Simulation summary

formula, space group, theory, elastic Debye temperature [K]
GaIn3As2Sb2, Amm2, GAM, 218.0